Simulation summary

* AlH₂Cl* → AlH₂* + Cl* on Al/Ni-terminated NiAl(110): rev-vdW-DF2 (remark: this method missed its lab check; no saddle was found on the path) top of the proposed energy profile, referenced to the adsorbed reactant 0.48 eV, apparent activation energy along the proposed path, relative to the reactant in the gas phase -1.49 eV
* t-phase Hf₀.₅Zr₀.₅O₂ (P42/nmc) with 3.12% Mg (cation-site basis) and 1.56% compensating O vacancies (O-site basis), lattice-matched to the polar phase's (111) plane under +2% biaxial strain, own minimum-energy orientation, cation disorder from a single Zr₁₆Hf₁₅MgO₆₃ SQS: PBEsol (remark: not checked against measurements; the tetragonal cell is distorted, and is tetragonal only on average) pseudocubic lattice parameter, shortest axis 5.070 Å, intermediate pseudocubic lattice parameter 5.108 Å, longest edge of the pseudocubic cell 5.196 Å
* ML MoS₂, one impact of a neutral 5 eV Cl atom, incident along the normal, aimed at a point 0.1 Å from the highest Mo atom, on a line that passes 1.77 Å from S at the top and 1.80 Å from S at the top, slab at 0 K: r2SCAN molecular dynamics (remark: one trajectory, not a mean) kinetic energy of the remaining atoms at the end of the simulation (222 fs) 1.75 eV, end-of-run PE gain (after 222 fs) 1.74 eV, cumulative energy removed by heat-bath damping at the end of the run (t = 222 fs) 0.06 eV
* phosphosilicate glass (P/Si molar ratio 0.125, simulated as Si₃₂P₄O₇₄), one HCl molecule: transition-state theory on PBE0-D3(BJ) on r2SCAN+rVV10 geometries (remark: not checked against measurements; the glass is a bond-switching model; for the intact gas, which may also react with the glass; uncertain by an order of magnitude or more; a real film may be far more permeable; in some cells a lower path may be missing) log10 of the permeability coefficient in mol/(m·s·Pa) at infinite dilution and 200 °C, median over 5 simulation cells -27.6, log10 of the permeability coefficient in mol/(m·s·Pa) at infinite dilution and 400 °C, median over 5 simulation cells -23.8, log10 of the permeability coefficient in mol/(m·s·Pa) at infinite dilution and 900 °C, median over 5 simulation cells -19.8
* hydrogenated amorphous SiCN with 21 atomic percent hydrogen (simulated as Si₄₆N₃₂C₂₆H₂₈), one He atom: PBE0-D3(BJ) on r2SCAN+rVV10 geometries (remark: not checked against measurements; the glass is a bond-switching model) binding energy at the deepest site in the host (free gas as zero, negative if bound, median across 5 cells) -0.03 eV
* perovskite LaPdO₃, r²SCAN meta-GGA geometry, axes labelled b, a, c from longest to shortest: LAK + Boltzmann transport with a constant mean free path (remark: not checked against measurements) transverse orbital magnetoresistance ratio averaged over three axes for field times mean free path of 100 T nm 1.5 %, transverse orbital magnetoresistance ratio averaged over three axes for field times mean free path of 1000 T nm 37 %, orbital Δρ/ρ (B ∥ I, three-axis average, Bℓ = 100 T nm) 1.1 %, orbital Δρ/ρ (B ∥ I, three-axis average, Bℓ = 1000 T nm) 17 %
* the reaction CH3C* + O* → CH2C* + OH* on Ru(0001): rev-vdW-DF2 (remark: not checked against measurements) reaction energy E_rxn, non-interacting separate adsorbates 0.63 eV
* AlN(10-10), with one NH2 on each top Al and one H on each top N, after replacing 6.5 NH2 per nm² by F, reaction NH2(surface) + HF(g) → F(surface) + NH3(g), 0.93 nm² cell: rev-vdW-DF2//r2SCAN+rVV10 (remark: not checked against measurements) mean ΔE_rxn from zero up to this coverage -1.17 eV, mean reaction energy between 4.3 nm⁻² and this coverage -0.93 eV
* Ti(C₆H₆)₂ adsorbed on C54-TiSi₂(111) with Si termination: detailed balance with unit sticking on rev-vdW-DF2 (remark: this method missed its lab check on binding energies) log10 of the thermal desorption rate constant k_des in s⁻¹ at 200 °C 7.1, log10 of the thermal desorption rate constant k_des in s⁻¹ at 300 °C 8.8, log10 of the thermal desorption rate constant k_des in s⁻¹ at 400 °C 10.0
* GaP, Gaᵢ center, charge +2, spin 1/2, about Td symmetry, nucleus: P with 4 Ga at 2.34 to 2.37 Å, 5.96 Å from the atom with the most spin, mean of 12 alike: DD-PBE0 on HSE06 geometries integrated spin magnetization in the atom's Voronoi volume 0.010 electrons
* Cu atom dissolved interstitially in amorphous TiSi₂O₆, q = +1, midgap Fermi level, mean over the most stable site in each supercell: r2SCAN+rVV10 on r2SCAN geometries (remark: not checked against measurements; a learned potential made the glass) formation energy in the Cu-rich limit (bulk Cu reference) 0.21 eV, formation energy with μ_Cu set to the energy of an isolated Cu atom -3.93 eV
* 1T-HfTe2 (P-3m1): PBEsol + Boltzmann transport with electron-phonon scattering (remark: the same calculation in r2SCAN missed its lab check on Hall coefficients for a constant mean free path; without dispersion, so weakly bound layers or chains may lie too far apart; it has a gap, or nearly one, in some functional, so may be no metal; the lattice has imaginary phonons at 295 K in one or more functionals; so anisotropic that a polycrystal's value can lie far from the mean; the phonons aren't converged) ordinary low-field Hall coefficient R_H for B ∥ a at 295 K (negative for electrons) 11.5 ×10⁻¹⁰ m³/C, ordinary part of the weak-field Hall coefficient at 295 K for H//c (R_H < 0 if electron-like) 5.32 ×10⁻¹⁰ m³/C, directional mean of the ordinary Hall coefficient for ω_cτ ≪ 1 at 295 K (R_H < 0 for electrons) 9.42 ×10⁻¹⁰ m³/C, Hall mobility μ_H limited by electron-phonon scattering (T = 295 K, from orientationally averaged quantities) 15 cm²/Vs
* BN (F-43m), Si_B center, μ_i = μ_i(pure element) for every species: r2SCAN with HSE06 band edges (remark: not checked against measurements) formation energy ΔE_f with the Fermi level at the center of the bandgap 2.84 eV, most stable charge state with the Fermi level at midgap 1 e
* t-ZrO₂ (101) slab in vacuum (P42/nmc, 8 cation layers), planes indexed in a 3.6 Å × 3.6 Å × 5.2 Å cell, no surface passivation, after in-plane cell relaxation, using pre-relaxation areas: one-shot HSE06 on r2SCAN+rVV10 orbitals and geometries (remark: not checked against measurements; the k-mesh can miss a band edge) ionisation potential averaged over the two faces 8.07 eV, electron affinity referenced to the mean vacuum level of the two surfaces 2.58 eV, theoretical bandgap energy (counting any surface states) 5.49 eV
* CH₃CH₂CH₃ adsorbate on the silicon-terminated (112) face of tetragonal-phase WSi₂: detailed balance with unit sticking on rev-vdW-DF2 (remark: this method missed its lab check on binding energies) log10 of the thermal desorption rate constant k_des in s⁻¹ at 200 °C 12.0, log10 of the thermal desorption rate constant k_des in s⁻¹ at 300 °C 12.4, log10 of the thermal desorption rate constant k_des in s⁻¹ at 400 °C 12.7
* H₂* + F* → HF* + H* on Mo(321): optB88-vdW//rev-vdW-DF2 (remark: not checked against measurements) reaction energy E_rxn, non-interacting separate adsorbates 1.10 eV
* clean Ir(111), C atom (bonded to O, and to Ir of the surface) of intact adsorbed CO, coverage 0.98 × 10¹⁴ cm⁻²: r2SCAN+rVV10 d_C-O 1.15 Å, r(C_ads–Ir_surf) 1.83 Å, height above the topmost non-hydrogen atom of the adsorbate-free surface 2.1 Å
* InGaZnO₄:Ti (R3m, 11.1% substitution on the Ga site, [Ti] = 1.4×10²¹ cm⁻³), Ga and Zn on separate crystal planes, periodically arranged neutral dopants, cell fixed to the undoped r2SCAN one, spin-orbit interaction omitted: TASK on r2SCAN geometries (remark: not checked against measurements; one dopant per cell can't show mixed charge states; dopant states pin the Fermi level, so the carrier count is an estimate) free-electron count per dopant 0.80
* the aqueous equilibrium [Y(H2O)8]³⁺ + C2H3O2⁻ ⇌ [Y(C2H3O2)(H2O)6]²⁺ + 2 H2O, ligand, in any protonation state: acetate: r2SCAN-D4/SMD//B3LYP-D4 with no outer waters (remark: the same calculation in ωB97M-V/SMD missed its lab check; the method's mean absolute error on like measurements is 8.8 log units) log10 of the stability constant at 25 °C 8.1
* wurtzite CdS, As_S center: r2SCAN+rVV10 with HSE06 band edges (remark: this method missed its lab check) maximum stable charge state, q_max 3 e, lowest stable charge state q -1 e
* Si adatom on a ThSi₂-type LaSi₂(101) surface whose outermost layer is silicon, most stable of the surface-atom displacements tried in the original surface cell: PBEsol (remark: the same calculation in r2SCAN missed its lab check on pure metals' adatoms; a lower path may exist) migration energy E_m for motion along [010] 0.35 eV, diffusion activation energy parallel to [010], including the defect formation energy, for the stoichiometric crystal at 300 °C 0.64 eV, hopping barrier across [010] 0.95 eV, Q_⊥ (E_f + E_m) for diffusion perpendicular to [010], stoichiometric crystal at 300 °C 1.24 eV, saddle-point energy for migration across [010] relative to the path's lowest metastable state 0.52 eV
* initially bare RuAl(110), after adsorbing 12.0 Cl per nm², reaction Cl(g) → Cl(surface), 1.00 nm² cell: RPBE//r2SCAN+rVV10 (remark: r2SCAN+rVV10 missed its lab check; a rebuilt layer, which a real surface needn't reach; r2SCAN+rVV10's magnetism here may be an artefact) mean ΔE_rxn from zero up to this coverage -2.76 eV
* CH₃CH(ads) → CH₃(ads) + CH(ads) on mixed-terminated (Al/Sc) Al₃Sc(111): harmonic transition-state theory on r2SCAN+rVV10//rev-vdW-DF2 (remark: the same calculation in rev-vdW-DF2 missed its lab check on barriers) lg(k_fwd/s⁻¹) at 200 °C -6.0, lg(k_fwd/s⁻¹) at 300 °C -2.4, lg(k_fwd/s⁻¹) at 400 °C 0.1, log10(k_rev/s⁻¹) at 300 °C, per site at unit coverages 0.4
* gas-phase reaction SiH3(NMe2) + HF → SiH2F(NMe2) + H2: ωB97M-V//PBE0-D3(BJ) (remark: not checked against measurements; the barrier from the reactants' complex may be much higher) ΔH‡ (298 K), one step, relative to separated reactants 99.2 kJ/mol, Gibbs free energy of activation at 298 K and 1 bar (one step, relative to separated reactants) 142 kJ/mol, Gibbs free energy of activation at 500 K and 1 bar (one step, relative to separated reactants) 173 kJ/mol, Gibbs free energy of activation at 700 K and 1 bar (one step, relative to separated reactants) 203 kJ/mol